r2SCAN-D4//ωB97X-D3(BJ) predicts that the gas-phase ligand exchange Ti(CH3)2Cp2 + AlCl3 → Ti(CH3)2CpCl + AlCpCl2 (remark: not checked against measurements; a lower saddle may exist) has a 298 K enthalpy of the transition structure for elementary step 1 of 2 on the singlet PES relative to infinitely separated reactants of 12.3 kJ/mol.
r2SCAN-D4//ωB97X-D3(BJ) gives the gas-phase silylation Rh(acac)(cod) + SiHCl3 → Rh(SiCl3)(cod) + Hacac (Hacac: acetylacetone (enol), acac: acetylacetonate, cod: 1,5-cyclooctadiene) (remark: not checked against measurements) a 298 K enthalpy of the transition structure for elementary step 1 of 2 on the singlet PES relative to infinitely separated reactants of 17.6 kJ/mol.
r2SCAN-D4//ωB97X-D3(BJ) predicts that Ir(acac)(CO)2 + TiCl4 → IrCl(CO)2 + Ti(acac)Cl3 (gas phase) (acac: acetylacetonate) (remark: not checked against measurements) has a 298 K enthalpy of the transition structure for elementary step 2 of 2 on the singlet PES relative to infinitely separated reactants of -33.8 kJ/mol.
ωB97M-V//ωB97X-D3(BJ) predicts that the gas-phase ligand-exchange reaction RhCl3 + In(CH3)3 → Rh(CH3)Cl2 + In(CH3)2Cl (remark: not checked against measurements; a ground state's spin is unsure; part of the path wasn't followed, so the barrier may be higher) has an enthalpy change from the separated reactants to the singlet activated complex at 298 K of -135.4 kJ/mol.
ωB97M-V//ωB97X-D3(BJ) predicts that the protonolysis reaction RuCl2(CO)3(g) + N2H4(g) → Ru(NH2NH)Cl(CO)3(g) + HCl(g) (remark: this method missed its lab check on activation energies) has a 298 K enthalpy of the transition structure for elementary step 2 of 2 on the singlet PES relative to infinitely separated reactants of -52.0 kJ/mol.
ωB97M-V//ωB97X-D3(BJ) gives the gas-phase ligand exchange MoO2(acac)2 + SiH3N(CH3)2 → MoO2(N(CH3)2)(acac) + SiH3OC(CH3)(CHC(CH3)(O)) (acac: acetylacetonate) (remark: not checked against measurements) a 298 K enthalpy of the transition structure for elementary step 2 of 2 on the singlet PES relative to infinitely separated reactants of 19.3 kJ/mol.
PW6B95-D3(BJ)//ωB97X-D3(BJ) (ωB97X-V for some structures) gives the gas-phase ligand exchange WHF5 + BH3 → WH2F4 + BH2F (remark: not checked against measurements) a 298 K enthalpy of the transition structure for elementary step 2 of 2 on the singlet PES relative to infinitely separated reactants of -61.9 kJ/mol.
ωB97M-V//ωB97X-D3(BJ) predicts that the gas-phase ligand exchange Rh(EtCp)(CO)2 + AlH3 → RhH(CO)2 + AlH2(EtCp) (remark: not checked against measurements) has a 298 K enthalpy of the transition structure for elementary step 2 of 2 on the singlet PES relative to infinitely separated reactants of -36.4 kJ/mol.
r2SCAN-D4//ωB97X-D3(BJ) predicts that the gas-phase oxidative addition RhCp + H2S → RhHCp(SH) (remark: the same calculation in ωB97M-V missed its lab check on activation energies; part of the path wasn't followed, so the barrier may be higher) has a triplet-path TS enthalpy at 298 K with respect to infinitely separated reactants of -140.1 kJ/mol.
PBE0-D3(BJ)//ωB97X-D3(BJ) predicts that the vapor-phase exchange reaction [Ir(acac)(cod)] + BCl3 → [Ir(cod)Cl] + BCl2OC(CH3)(CHC(CH3)(O)) (acac: acetylacetonate, cod: 1,5-cyclooctadiene) (remark: not checked against measurements) has a 298 K enthalpy of the transition structure for elementary step 1 of 2 on the singlet PES relative to infinitely separated reactants of 1.0 kJ/mol.
PBE0-D3(BJ)//ωB97X-D3(BJ) gives the gas-phase ligand-exchange reaction HfF4 + BCl3 → HfClF3 + BCl2F (remark: not checked against measurements) a 298 K enthalpy of the transition structure for elementary step 2 of 2 on the singlet PES relative to infinitely separated reactants of -39.6 kJ/mol.
r2SCAN-D4//ωB97X-D3(BJ) predicts that the protonolysis reaction IrF6(g) + PH3(g) → Ir(PH2)F5(g) + HF(g) (remark: the same calculation in ωB97M-V missed its lab check on activation energies; strong spin-orbit coupling is left out) has a quartet-path TS enthalpy at 298 K, elementary step 2 of 2, from separated reactants of 71.5 kJ/mol.
PW6B95-D3(BJ)//ωB97X-D3(BJ) predicts that the gas-phase ligand-exchange reaction SiH(CH3)3 + SiCl(CH3)3 → SiHCl(CH3)2 + Si(CH3)4 (remark: not checked against measurements) has a 298 K enthalpy of the transition structure for elementary step 1 of 2 on the singlet PES relative to infinitely separated reactants of 220.3 kJ/mol.
r2SCAN-D4//ωB97X-D3(BJ) predicts that the gas-phase silylation Rh(hfac)(CO)2 + SiHCl3 → Rh(SiCl3)(CO)2 + Hhfac (Hhfac: hexafluoroacetylacetone (enol), hfac: hexafluoroacetylacetonate) (remark: not checked against measurements) has a 298 K enthalpy of the transition structure for elementary step 2 of 2 on the singlet PES relative to infinitely separated reactants of 81.7 kJ/mol.
r2SCAN-D4//ωB97X-D3(BJ) predicts that the gas-phase ligand exchange TaBr5 + Al(N(CH3)2)3 → Ta(N(CH3)2)Br4 + Al(N(CH3)2)2Br (remark: not checked against measurements) has a 298 K enthalpy of the transition structure for elementary step 2 of 2 on the singlet PES relative to infinitely separated reactants of -83.6 kJ/mol.
PBE0-D3(BJ)//ωB97X-D3(BJ) gives the gas-phase ligand exchange Ti(CH3)Cl3 + Al(C2H5)3 → Ti(C2H5)Cl3 + Al(C2H5)2(CH3) (remark: not checked against measurements) a 298 K enthalpy of the transition structure for elementary step 2 of 2 on the singlet PES relative to infinitely separated reactants of -2.3 kJ/mol.
PBE0-D3(BJ)//ωB97X-D3(BJ) predicts that the gas-phase protolysis Pt(CH3)3Cp + HBr → Pt(CH3)2CpBr + CH4 (remark: the same calculation in ωB97M-V missed its lab check on activation energies) has a 298 K enthalpy of the transition structure for elementary step 1 of 2 on the singlet PES relative to infinitely separated reactants of 84.3 kJ/mol.
PBE0-D3(BJ)//ωB97X-D3(BJ) predicts that the gas-phase ligand-exchange reaction TaBr5 + BCl3 → TaBr4Cl + BBrCl2 (remark: not checked against measurements) has a 298 K enthalpy of the transition structure for elementary step 2 of 2 on the singlet PES relative to infinitely separated reactants of 6.6 kJ/mol.
CCSD(T)//ωB97X-D3(BJ) predicts that the gas-phase ligand-exchange reaction BBr3 + Al(CH3)2Cl → BBr2Cl + Al(CH3)2Br (remark: not checked against measurements; its basis overbinds saddles with such heavy atoms, so the barrier is probably too low) has a 298 K enthalpy of the transition structure for elementary step 2 of 2 on the singlet PES relative to infinitely separated reactants of -24.6 kJ/mol.
CCSD(T)//ωB97X-D3(BJ) gives the formation of IrH(CH3)Cl3 from IrCl3 and CH4 by gas-phase oxidative addition (remark: the same calculation in ωB97M-V missed its lab check on activation energies; part of the path wasn't followed, so the barrier may be higher; strong spin-orbit coupling is left out; its basis overbinds saddles with such heavy atoms, so the barrier is probably too low) a triplet-path TS enthalpy at 298 K with respect to infinitely separated reactants of 26.0 kJ/mol.
r2SCAN-D4//ωB97X-D3(BJ) gives the protonolysis reaction PtF6(g) + CH3OH(g) → Pt(CH3O)F5(g) + HF(g) (remark: the same calculation in ωB97M-V missed its lab check on activation energies; strong spin-orbit coupling is left out) an enthalpy change from the isolated reactants to the transition state of step 2 of 2 on the S = 1 surface at 298 K of -1.6 kJ/mol.
PW6B95-D3(BJ)//ωB97X-D3(BJ) gives the gas-phase ligand-exchange reaction Co(CH2CHCH2)(CO)3 + SiCl4 → CoCl(CO)3 + SiCl3CH2CHCH2 (remark: not checked against measurements) an enthalpy change from the isolated reactants to the transition state of step 2 of 2 on the S = 1 surface at 298 K of 53.4 kJ/mol.
ωB97M-V//ωB97X-D3(BJ) gives the gas-phase insertion RhCl3 + SiHCl → Rh(SiHCl2)Cl2 (remark: this method missed its lab check on activation energies; a ground state's spin is unsure) a 298 K enthalpy of the transition structure for elementary step 2 of 2 on the singlet PES relative to infinitely separated reactants of -372.1 kJ/mol.
r2SCAN-D4//ωB97X-D3(BJ) gives the gas-phase reaction Ru(C2H5)Cp(CO)2 + HOSiH2OSiH2OH → Ru(OSiH2OSiH2OH)Cp(CO)2 + C2H6 (path: proton relay through the neighboring OH; second reactant: a molecular model of a pair of neighbouring silanols; surface modeled: silica) (remark: not checked against measurements; DFT didn't confirm the whole path; the direct proton transfer may be lower) a 298 K enthalpy of the transition structure for elementary step 1 of 2 on the singlet PES relative to infinitely separated reactants of 111.2 kJ/mol.
PW6B95-D3(BJ)//ωB97X-D3(BJ) predicts that the gas-phase insertion MoOCl3 + SiF2 → MoO(SiClF2)Cl2 (remark: the same calculation in ωB97M-V missed its lab check on activation energies) has a H(TS) − H(separated reactants) at 298 K, doublet path, step 2 of 2 of -112.9 kJ/mol.
PW6B95-D3(BJ)//ωB97X-D3(BJ) gives the gas-phase ligand exchange TaH3Cp2 + AlH3 → TaH4Cp + AlH2Cp (remark: not checked against measurements; part of the path wasn't followed, so the barrier may be higher) a 298 K enthalpy of the transition structure for elementary step 1 of 2 on the singlet PES relative to infinitely separated reactants of 24.3 kJ/mol.
r2SCAN-D4//ωB97X-D3(BJ) gives the gas-phase ligand exchange Ir(acac)(cod) + AlCl3 → Ir(cod)Cl + Al(acac)Cl2 (acac: acetylacetonate, cod: 1,5-cyclooctadiene) (remark: not checked against measurements; a lower saddle may exist) a 298 K enthalpy of the transition structure for elementary step 1 of 2 on the singlet PES relative to infinitely separated reactants of -13.4 kJ/mol.
ωB97M-V//ωB97X-D3(BJ) predicts that the vapor-phase exchange reaction [Rh(acac)(cod)] + SiCl4 → [Rh(cod)Cl] + SiCl3OC(CH3)(CHC(CH3)(O)) (acac: acetylacetonate, cod: 1,5-cyclooctadiene) (remark: not checked against measurements) has a 298 K enthalpy of the transition structure for elementary step 2 of 2 on the singlet PES relative to infinitely separated reactants of 10.8 kJ/mol.
ωB97M-V//ωB97X-D3(BJ) predicts that the formation of RuH(CH3)Cl2(CO)2 from RuCl2(CO)2 and CH4 by gas-phase oxidative addition (remark: this method missed its lab check on activation energies; a lower saddle may exist) has a 298 K enthalpy of the transition structure for elementary step 2 of 2 on the singlet PES relative to infinitely separated reactants of 129.6 kJ/mol.
ωB97M-V//ωB97X-D3(BJ) gives the gas-phase ligand exchange Rh(EtCp)(cod) + Al(CH3)3 → Rh(CH3)(cod) + Al(EtCp)(CH3)2 (cod: 1,5-cyclooctadiene) (remark: not checked against measurements) a 298 K enthalpy of the transition structure for elementary step 1 of 2 on the singlet PES relative to infinitely separated reactants of 76.9 kJ/mol.
ωB97M-V//ωB97X-D3(BJ) gives the gas-phase ligand exchange SiCl(CH3)3 + SiCl(CH3)3 → SiCl2(CH3)2 + Si(CH3)4 (remark: not checked against measurements; one step's saddle wasn't found in DFT) a 298 K enthalpy of the transition structure for elementary step 1 of 2 on the singlet PES relative to infinitely separated reactants of 224.0 kJ/mol.
r2SCAN-D4//ωB97X-D3(BJ) gives the gas-phase reaction RuCp2 + Si(OCH3)(OSiH3)3 → Ru(CH3O)Cp + Si(OSiH3)3(cyclo[CHCHCHCHCH]) (second reactant: a molecular model of a methoxy group; surface modeled: silica) (remark: not checked against measurements; another of the model's groups binds in the highest saddle, which may lie too low; a lower saddle may exist) a 298 K enthalpy of the transition structure for elementary step 1 of 2 on the singlet PES relative to infinitely separated reactants of 210.4 kJ/mol.